the reaction SiHCl* → SiCl* + H* on Si-terminated C49-TiSi2(021) (axes a < c < b); harmonic transition-state theory on rev-vdW-DF2 (remark: this method missed its lab check on barriers); log10 of the forward rate constant in s⁻¹ (200 °C) 11.1; log10 of the forward rate constant in s⁻¹ (300 °C) 11.5; log10 of the forward rate constant in s⁻¹ (400 °C) 11.7; log10 of the backward rate constant in s⁻¹ (300 °C, per site at unit coverages) 7.0
CHCCH* → CHC* + CH* on Rh(211); harmonic transition-state theory on optB88-vdW//rev-vdW-DF2 (remark: the same calculation in rev-vdW-DF2 missed its lab check on barriers; DFT didn't follow the whole path); log10 of the forward rate constant in s⁻¹ (200 °C) 5.4; log10 of the forward rate constant in s⁻¹ (300 °C) 6.7; log10 of the forward rate constant in s⁻¹ (400 °C) 7.7; log10 of the backward rate constant in s⁻¹ (300 °C, per site at unit coverages) 1.3
the reaction CCHCH2CHCCH2CH2CHO* → CCHCH2CCCH2CH2CHO* + H* on Ru(0001); harmonic transition-state theory on rev-vdW-DF2 (remark: this method missed its lab check on barriers); log10 of the forward rate constant in s⁻¹ (200 °C) 12.5; log10 of the forward rate constant in s⁻¹ (300 °C) 12.7; log10 of the forward rate constant in s⁻¹ (400 °C) 12.8; log10 of the backward rate constant in s⁻¹ (300 °C, per site at unit coverages) 5.9
CH3N* → CH2N* + H* on Ni/Si-terminated NiSi(111); harmonic transition-state theory on rev-vdW-DF2 (remark: this method missed its lab check on barriers); log10 of the forward rate constant in s⁻¹ (200 °C) 3.0; log10 of the forward rate constant in s⁻¹ (300 °C) 4.7; log10 of the forward rate constant in s⁻¹ (400 °C) 5.8; log10 of the backward rate constant in s⁻¹ (300 °C, per site at unit coverages) 3.0